DFT results

an individual Al atom on the (100) surface of Ta was studied in transition-state theory on RPBE with r2SCAN+rVV10's prefactor (remark: the same calculation in r2SCAN+rVV10 missed its lab check on barriers), where its hopping rate per path in the easiest direction at 25 °C equals 2.8e-09 s⁻¹, its hopping rate per path in the easiest direction at 100 °C equals 5.6e-05 s⁻¹, its hopping rate per path in the easiest direction at 250 °C equals 4.5 s⁻¹ and its hopping rate per path in the easiest direction at 400 °C equals 2400 s⁻¹.
Within transition-state theory on r2SCAN+rVV10, an individual N atom on the (0001) surface of Zn (remark: this method missed its lab check on barriers) is found to have a hopping rate per path in the easiest direction at 25 °C of 11000 s⁻¹, a hopping rate per path in the easiest direction at 100 °C of 750000 s⁻¹, a hopping rate per path in the easiest direction at 250 °C of 9.2e+07 s⁻¹ and a hopping rate per path in the easiest direction at 400 °C of 1.3e+09 s⁻¹.
a single Ru adatom on Ni(111) under 1.5% of biaxial compression was studied in transition-state theory on RPBE (remark: not checked against measurements; only a scale, as the barrier is under 3 kT), where its hopping rate per path in the easiest direction at 25 °C equals 1.9e+11 s⁻¹, its hopping rate per path in the easiest direction at 100 °C equals 3.1e+11 s⁻¹, its hopping rate per path in the easiest direction at 250 °C equals 5.3e+11 s⁻¹ and its hopping rate per path in the easiest direction at 400 °C equals 7.1e+11 s⁻¹.
an isolated Mo adatom on Al(111) whose top layer contains Pd at a fraction of 1/4 was studied in transition-state theory on r2SCAN+rVV10 (remark: not checked against measurements; the adatom is partly embedded, or the surface buckles under it; functionals disagree on its spin; the added element's arrangement is assumed), where its hopping rate per path in the easiest direction at 25 °C equals 0.35 s⁻¹, its hopping rate per path in the easiest direction at 100 °C equals 160 s⁻¹, its hopping rate per path in the easiest direction at 250 °C equals 160000 s⁻¹ and its hopping rate per path in the easiest direction at 400 °C equals 7.7e+06 s⁻¹.
Within transition-state theory on RPBE with r2SCAN+rVV10's prefactor, a single Sn adatom on W(110) (remark: the same calculation in r2SCAN+rVV10 missed its lab check on barriers) is found to have a hopping rate per path in the easiest direction at 25 °C of 440000 s⁻¹, a hopping rate per path in the easiest direction at 100 °C of 9.7e+06 s⁻¹, a hopping rate per path in the easiest direction at 250 °C of 3.3e+08 s⁻¹ and a hopping rate per path in the easiest direction at 400 °C of 2.3e+09 s⁻¹.
an Y adatom on bare TiN(100) was studied in transition-state theory on RPBE with r2SCAN+rVV10's prefactor (remark: the same calculation in r2SCAN+rVV10 missed its lab check on barriers; the program warned about an electronic state), where its hopping rate per path in the easiest direction at 25 °C equals 1.8e+10 s⁻¹ and its hopping rate per path in the easiest direction at 100 °C equals 4.2e+10 s⁻¹.
a single Bi adatom on bare RuAl(110) was studied in transition-state theory on r2SCAN+rVV10 with rev-vdW-DF2's prefactor (remark: this method missed its lab check on barriers; the program warned about an electronic state; the slab's magnetism may be an artefact), where its hopping rate per path in the easiest direction at 25 °C equals 360 s⁻¹, its hopping rate per path in the easiest direction at 100 °C equals 31000 s⁻¹, its hopping rate per path in the easiest direction at 250 °C equals 4.9e+06 s⁻¹ and its hopping rate per path in the easiest direction at 400 °C equals 8.2e+07 s⁻¹.
Within transition-state theory on HSE06//r2SCAN+rVV10 with r2SCAN+rVV10's prefactor, a single Al adatom on 1L-MoTe2 (remark: the same calculation in r2SCAN+rVV10 missed its lab check on barriers) is found to have a hopping rate per path in the easiest direction at 25 °C of 1.3e+08 s⁻¹, a hopping rate per path in the easiest direction at 100 °C of 1.1e+09 s⁻¹, a hopping rate per path in the easiest direction at 250 °C of 1.3e+10 s⁻¹ and a hopping rate per path in the easiest direction at 400 °C of 5e+10 s⁻¹.